Relaxed structures from a DFT study of these cases:
- an As dangling bond (backed by two Ga and one As) with S in place of the As near the interface of Al2O3 on As-terminated GaAs(001)
- an As dangling bond (backed by two Ga and one As) near the interface of Al2O3 on As-terminated GaAs(001)

They can include metastable forms and reference structures, such as a clean host or a free molecule. Learned potentials proposed many of the starting structures, and made any amorphous part.

A periodic cell (Al56As55Ga48H3O78S, charge -1, net moment 1 μB), relaxed in HSE06:
241
Lattice="11.3358 0 0 0 11.3358 0 -0.0883 -0.3394 31.3893" pbc="T T T"
As 9.673 3.48 0.012
As 3.676 3.493 0.226
S 7.221 0.168 0.261
As 1.179 6.469 0.268
As 7.575 7.316 0.281
As 0.912 0.339 0.368
H 0.113 5.412 0.521
As 10.448 9.953 0.498
As 4.619 9.798 0.682
Ga 8.648 5.305 1.328
Ga 11.209 2.467 1.563
Ga 2.749 5.235 1.706
Ga 5.374 2.786 1.791
Ga 0.099 8.055 1.77
Ga 5.891 8.104 1.846
Ga 2.765 10.876 1.827
Ga 8.65 10.906 1.925
As 7.163 3.963 2.972
As 4.221 1.064 3.142
As 1.358 3.792 3.125
As 4.284 6.666 3.077
As 9.894 6.663 3.089
As 9.964 1.118 3.233
As 1.455 9.44 3.278
As 7.187 9.534 3.335
Ga 8.469 2.521 4.542
Ga 5.697 5.27 4.507
Ga 11.315 5.261 4.522
Ga 2.805 2.467 4.588
Ga 2.914 8.037 4.612
Ga 8.566 8.049 4.642
Ga 0.014 10.947 4.603
Ga 5.685 10.994 4.589
As 1.433 1.021 6.027
As 7.09 1.085 6
As 4.265 3.883 5.977
As 9.899 3.894 6.003
As 1.43 6.646 5.987
As 7.084 6.665 6.015
As 4.275 9.543 6.003
As 9.956 9.519 6.033
Ga -0.01 2.451 7.407
Ga 5.665 2.48 7.417
Ga 2.848 5.275 7.43
Ga 0.047 8.098 7.414
Ga 5.689 8.129 7.418
Ga 2.851 10.943 7.442
Ga 8.512 10.963 7.408
Ga 8.499 5.281 7.45
As 4.268 1.053 8.848
As 1.413 3.858 8.847
As 4.256 6.724 8.846
As 9.934 6.715 8.841
As 7.099 9.55 8.848
As 9.919 1.041 8.852
As 7.075 3.873 8.867
As 1.43 9.517 8.855
Ga 2.84 2.456 10.275
Ga 8.496 2.458 10.278
Ga -0.009 5.284 10.261
Ga 5.677 5.323 10.27
Ga 2.84 8.123 10.291
Ga 8.519 8.128 10.265
Ga -0.006 10.926 10.259
Ga 5.696 10.99 10.269
As 1.415 1.008 11.661
As 7.116 1.044 11.732
As 4.255 3.918 11.682
As 9.866 3.922 11.697
As 1.41 6.683 11.697
As 7.113 6.715 11.71
As 9.896 9.54 11.717
As 4.261 9.582 11.673
Ga 11.274 2.425 12.999
Ga 5.715 2.545 13.086
Ga 2.827 5.291 13.148
Ga 11.285 8.064 13.099
Ga 5.713 8.198 13.06
Ga 2.854 10.981 13.127
Ga 8.473 5.311 13.229
Ga 8.517 10.959 13.204
As 1.373 3.756 14.427
As 9.972 1.076 14.544
As 4.282 1.169 14.47
As 4.317 6.797 14.484
As 1.398 9.476 14.457
As 7.054 9.526 14.612
As 7.058 3.873 14.677
As 9.92 6.719 14.666
Ga 11.241 5.027 15.904
Ga 2.856 8.161 15.906
Ga 0.125 10.956 15.91
Ga 5.679 11.122 15.908
Ga 2.815 2.477 15.969
Ga 5.511 5.3 16.015
Ga 8.551 2.42 16.089
Ga 8.549 8.218 16.134
As 1.956 6.047 16.989
As 3.704 10.199 17.155
As 9.566 10.162 17.154
As 1.877 0.601 17.386
As 3.715 4.331 17.418
As 10.133 3.597 17.514
As 7.05 6.685 17.52
As 7.045 1.021 17.552
H 5.949 2.111 17.708
H 1.511 6.319 18.407
Al 8.701 5.212 18.608
Al 10.017 9.857 19.435
Al 4.218 10.274 19.515
O 9.723 6.122 19.718
Al 6.368 7.403 19.74
O 10.873 8.345 19.974
O 5.036 8.737 20.022
O 5.29 0.303 20.103
O 8.386 10.146 20.131
O 8.181 4.34 20.164
O 2.551 10.317 20.19
Al 7.255 0.14 20.311
O 2.706 1.993 20.293
O 2.206 7.495 20.257
O 5.464 3.26 20.44
Al 1.161 9.086 20.418
O 0.049 10.666 20.42
Al 1.461 0.577 20.459
O 5.097 6.271 20.471
O 8.24 1.613 20.584
Al 4.425 1.806 20.598
O 0.241 1.971 20.636
O 0.341 4.642 20.651
Al 3.913 7.57 20.731
Al 7.234 3.081 20.836
O 2.825 4.686 20.832
Al 1.534 5.916 20.828
O 7.717 7.761 20.806
Al 9.567 7.435 20.938
Al 1.513 3.273 20.979
Al 9.871 4.774 20.954
Al 4.575 4.708 21.157
Al 9.968 1.67 21.319
Al 7.845 9.249 21.886
O 9.674 3.282 22.086
O 7.192 10.936 22.133
O 9.715 6.074 22.196
O 9.579 8.914 22.156
O 1.035 9.064 22.19
O 1.759 0.638 22.317
O 4.388 1.722 22.365
Al 10.904 10.122 22.429
O 10.136 0.407 22.517
O 1.31 6.382 22.537
O 3.738 7.747 22.462
O 6.995 2.929 22.608
O 1.455 3.458 22.918
O 4.835 4.549 22.869
O 4.129 10.272 22.941
Al 3.395 0.418 23.051
Al 2.047 7.931 23.051
O 6.653 8.548 23.182
Al 4.913 8.84 23.294
Al 8.551 3.085 23.44
Al 5.438 2.627 23.466
Al 1.325 1.814 23.61
Al 1.291 5.077 23.736
Al 7.497 0.244 23.769
Al 9.517 5.964 23.928
O 8.625 1.564 24.236
O 11.164 10.315 24.228
O 6 0.963 24.38
O 8.465 4.539 24.374
O 2.738 1.168 24.515
O 8.744 7.431 24.471
Al 10.026 0.418 24.578
O -0.054 1.802 24.643
Al 4.592 5.083 24.606
O 2.748 5.625 24.599
O 8.628 10.434 24.579
O 11.081 5.394 24.666
O 2.024 8.506 24.697
Al 6.717 7.713 24.85
O 4.956 3.351 24.964
O 6.269 5.977 25.024
O 4.903 8.289 24.96
Al 9.103 8.915 25.379
Al 0.742 9.527 25.46
Al 7.481 4.939 25.846
Al 3.45 9.057 25.835
Al 5.594 0.419 26.032
O 4.242 10.641 25.961
Al 2.849 0.586 26.206
O 7.556 8.555 26.28
Al -0.056 1.989 26.442
Al 2.727 6.063 26.394
O 10.691 8.771 26.354
O 1.917 10.376 26.385
O 10.274 0.511 26.507
O 4.146 5.072 26.481
Al 10.809 5.157 26.514
O 8.978 5.653 26.598
Al 4.726 3.422 26.743
O 1.686 1.903 26.81
O 4.433 1.564 26.853
O 6.951 0.155 26.985
O 10.588 3.496 26.962
O 6.548 3.882 26.966
O 1.133 5.639 26.96
O 3.14 7.712 26.963
Al 7.71 8.455 28.019
Al 11.036 8.711 28.22
Al 10.285 0.292 28.288
O 3.736 3.208 28.416
Al 8.823 5.707 28.38
Al 1.694 2.387 28.549
O 7.409 6.765 28.462
O 10.545 5.557 28.62
Al 6.902 0.257 28.711
O 11.167 1.784 28.668
Al 6.807 3.635 28.74
O 1.015 7.653 28.72
O 9.332 8.686 28.707
O 0.203 10.372 28.658
Al 4.418 1.468 28.787
Al 2.968 7.751 28.763
O 8.478 4.076 28.881
Al 1.041 5.774 28.898
O 6.204 2.023 29.008
Al 10.522 3.56 29.038
O 2.897 5.927 29.049
O 5.118 -0.135 29.076
O 8.742 0.031 29.073
O 2.635 0.941 29.055
O 1.039 3.917 29.125
O 6.923 9.522 29.171
O 4.83 7.777 29.25
O 2.997 9.483 29.279
O 5.651 4.902 29.394
Al 1.782 10.754 29.517
Al 3.9 4.541 29.616
Al 6.109 6.607 29.72
Al 4.883 9.558 29.688
Al 8.491 9.916 30.189

A periodic cell (Al56As55Ga48H3O78S, charge -2), relaxed in HSE06:
241
Lattice="11.3358 0 0 0 11.3358 0 -0.0883 -0.3394 31.3893" pbc="T T T"
As 3.775 3.446 0.218
As 1.179 6.486 0.244
As 7.528 7.26 0.301
As 0.84 0.342 0.384
S 7.227 1.058 0.375
H 0.097 5.417 0.433
As 10.312 10.009 0.585
As 4.771 10.071 0.811
Ga 8.567 5.247 1.355
Ga 5.645 2.37 1.533
Ga 11.202 2.479 1.569
Ga 2.769 5.179 1.643
Ga 0.033 8.022 1.77
Ga 5.748 8.111 1.752
Ga 2.719 10.774 1.791
Ga 8.424 11.13 1.875
As 7.082 3.885 2.937
As 4.151 1.056 3.087
As 1.348 3.807 3.11
As 4.239 6.641 3.053
As 9.834 6.641 3.08
As 9.929 1.133 3.229
As 7.108 9.552 3.238
As 1.374 9.419 3.274
Ga 5.676 5.246 4.447
Ga 2.823 2.479 4.544
Ga 8.433 2.547 4.519
Ga 11.287 5.263 4.501
Ga 5.605 10.996 4.516
Ga 2.869 8.019 4.578
Ga 8.527 8.113 4.572
Ga 11.308 10.954 4.593
As 1.413 1.044 5.992
As 7.042 1.074 5.955
As 4.245 3.898 5.968
As 9.871 3.9 5.994
As 1.393 6.646 5.982
As 7.053 6.687 5.951
As 4.232 9.538 5.975
As 9.914 9.532 6.024
Ga 5.639 2.476 7.384
Ga 11.301 2.453 7.383
Ga 2.822 5.277 7.413
Ga 8.464 5.31 7.406
Ga 0.01 8.106 7.393
Ga 5.654 8.126 7.375
Ga 2.815 10.949 7.406
Ga 8.46 10.976 7.379
As 9.884 1.045 8.832
As 4.237 1.055 8.828
As 1.385 3.861 8.837
As 7.048 3.885 8.837
As 4.229 6.731 8.833
As 9.899 6.723 8.829
As 1.398 9.526 8.838
As 7.06 9.55 8.828
Ga 5.65 5.326 10.248
Ga 11.297 5.29 10.242
Ga 8.486 8.137 10.247
Ga 11.296 10.934 10.238
Ga 5.663 10.993 10.247
Ga 2.813 2.458 10.257
Ga 8.468 2.473 10.25
Ga 2.814 8.134 10.269
As 1.386 1.012 11.652
As 7.089 1.053 11.714
As 4.229 3.923 11.673
As 9.839 3.927 11.686
As 1.384 6.692 11.685
As 7.084 6.72 11.701
As 9.867 9.547 11.709
As 4.234 9.588 11.667
Ga 11.248 2.431 12.988
Ga 5.691 2.55 13.073
Ga 2.8 5.299 13.136
Ga 11.262 8.072 13.088
Ga 5.688 8.204 13.051
Ga 2.829 10.987 13.117
Ga 8.448 5.316 13.215
Ga 8.489 10.97 13.189
As 1.344 3.763 14.423
As 9.946 1.084 14.54
As 4.259 1.174 14.465
As 4.292 6.806 14.484
As 1.373 9.486 14.46
As 7.031 9.534 14.609
As 7.034 3.878 14.67
As 9.901 6.722 14.658
Ga 11.215 5.031 15.907
Ga 2.831 8.169 15.908
Ga 0.102 10.971 15.911
Ga 5.658 11.131 15.907
Ga 2.796 2.489 15.96
Ga 5.49 5.306 16.009
Ga 8.525 2.426 16.086
Ga 8.536 8.222 16.121
As 1.933 6.049 16.993
As 3.681 10.217 17.163
As 9.549 10.165 17.157
As 1.856 0.62 17.392
As 3.697 4.334 17.413
As 10.102 3.6 17.523
As 7.049 6.687 17.511
As 7.026 1.026 17.56
H 5.932 2.116 17.724
H 1.486 6.309 18.414
Al 8.677 5.21 18.637
Al 10.009 9.866 19.438
Al 4.218 10.314 19.518
O 9.718 6.119 19.732
Al 6.362 7.432 19.713
O 10.862 8.354 19.977
O 5.044 8.78 20.01
O 5.292 0.334 20.133
O 8.382 10.168 20.143
O 8.16 4.356 20.213
O 2.191 7.507 20.247
O 2.553 10.333 20.21
Al 7.25 0.16 20.325
O 2.717 1.998 20.348
O 5.07 6.308 20.381
Al 1.154 9.094 20.421
O 0.048 10.673 20.426
Al 1.459 0.589 20.474
O 5.454 3.294 20.517
O 8.219 1.638 20.612
Al 4.434 1.834 20.663
O 0.24 1.982 20.653
O 0.332 4.647 20.68
Al 3.907 7.605 20.694
O 2.817 4.69 20.822
Al 1.534 5.921 20.834
O 7.716 7.774 20.79
Al 7.215 3.103 20.912
Al 9.565 7.439 20.945
Al 1.516 3.286 21.009
Al 9.863 4.781 20.979
Al 4.57 4.784 21.18
Al 9.962 1.681 21.33
Al 7.847 9.25 21.879
O 9.657 3.284 22.111
O 9.708 6.083 22.213
O 9.579 8.922 22.163
O 1.03 9.064 22.191
O 7.206 10.94 22.16
O 1.747 0.64 22.339
O 4.423 1.678 22.432
O 3.737 7.786 22.421
Al 10.906 10.139 22.429
O 10.114 0.411 22.516
O 1.318 6.384 22.543
O 6.977 2.882 22.691
O 1.472 3.461 22.94
O 4.826 4.898 22.852
Al 2.061 7.931 23.039
O 4.17 10.271 22.976
Al 3.368 0.376 23.055
O 6.676 8.545 23.186
Al 4.931 8.817 23.288
Al 8.564 3.066 23.487
Al 5.539 2.338 23.62
Al 1.355 1.823 23.651
Al 7.581 0.181 23.799
Al 1.301 5.089 23.761
Al 9.523 5.953 23.948
O 11.23 10.37 24.21
O 8.652 1.544 24.28
O 8.482 4.526 24.401
O 6.089 0.838 24.504
O 2.764 1.128 24.534
O 8.746 7.419 24.486
Al 10.079 0.428 24.629
Al 4.615 5.098 24.582
O 2.737 5.635 24.63
O 8.702 10.41 24.619
O -0.026 1.822 24.678
O 11.085 5.399 24.681
O 2.066 8.521 24.677
O 4.958 3.331 24.895
Al 6.737 7.69 24.856
O 4.923 8.255 24.949
O 6.303 5.97 25.078
Al 9.121 8.88 25.408
Al 0.79 9.543 25.423
Al 3.484 9.017 25.84
Al 7.501 4.925 25.881
O 4.283 10.584 26.031
Al 5.668 0.304 26.181
Al 2.897 0.56 26.237
O 7.56 8.559 26.291
O 10.746 8.758 26.301
Al 2.749 6.02 26.423
O 1.939 10.367 26.391
O 10.313 0.513 26.526
Al -0.004 1.997 26.495
O 4.171 5.024 26.457
Al 10.816 5.16 26.545
O 8.985 5.661 26.623
Al 4.748 3.376 26.71
O 1.75 1.911 26.806
O 4.496 1.52 26.864
O 6.561 3.817 26.946
O 10.595 3.496 26.973
O 1.146 5.619 26.971
O 3.168 7.681 26.962
O 7.009 0.039 27.157
Al 7.689 8.479 28.035
Al 11.119 8.694 28.136
Al 10.34 0.315 28.305
O 3.723 3.171 28.395
Al 8.824 5.718 28.414
Al 1.815 2.418 28.547
O 7.408 6.793 28.473
O 11.239 1.793 28.634
O 10.559 5.553 28.618
O 9.408 8.626 28.617
O 0.21 10.351 28.648
Al 6.803 3.613 28.744
O 1.049 7.632 28.683
Al 4.452 1.425 28.844
Al 2.983 7.735 28.761
Al 6.94 0.17 28.909
O 8.458 4.09 28.885
Al 1.064 5.768 28.919
O 2.658 0.905 29.049
O 6.205 1.996 29.032
Al 10.579 3.562 29.042
O 2.931 5.91 29.026
O 5.127 -0.206 29.134
O 1.082 3.919 29.117
O 8.863 0.027 29.179
O 5.645 4.907 29.338
O 4.84 7.837 29.259
O 2.917 9.461 29.309
O 7.144 9.558 29.321
Al 3.912 4.502 29.624
Al 1.747 10.766 29.562
Al 6.09 6.612 29.726
Al 4.677 9.568 29.865
Al 8.823 9.749 30.007
As 9.658 3.203 31.384
